Computed values

With r2SCAN+rVV10, we obtain for the band of the Sb-H stretch of SbH2 bonded to Si (the higher in wavenumber of 2 such; one mode per cell) at the reacting site after the step SbH3(g) → SbH2* + H* (at the two atoms of one dimer (bare Si and bare Si)) on bare silicon (001) surface with a 2×1 reconstruction (cell area 2.4 nm²) (remark: not checked against measurements; this method's intensities are noisy on Si and Ge, and weak ones by twofold or more; the product may have lower forms) an infrared intensity I⊥ (per cell, field perpendicular to the surface plane) of 4.5 km/mol.